Al adatom on Cu(100); r2SCAN+rVV10; d_TS(ad–Cu), shortest, lowest-barrier hop 2.33 Å; height above the topmost atom of the clean surface at the saddle point of the lowest-barrier hop 1.89 Å; Bader charge at the saddle point of the lowest-barrier hop 0.80 e; Hirshfeld spin moment (absolute value) of the diffusing adatom at the top of the lowest hopping barrier 0.00 μ_B